Simulation summary

At the DFT-PBEsol level, LiBSTe (Pmm2) shows an average volume per atom of 19 A^3/atom.
According to SevenNet-l3i5 (machine-learned potential), SiGe (P63/mmc) has an average volume per atom of 18 A^3/atom.
According to PET-OMAD-S (machine-learned potential), FeSbAs (Pmn2$_{1}$) (-0.5% (001) biaxial strain) has a lowest q = 0 optical phonon frequency ν$_{opt}$ (minus sign if imaginary) of 94.53 cm⁻¹.
According to DFT-PBEsol, BaSrZr2O6 (P4/mmm) has an average volume per atom of 14 A^3/atom.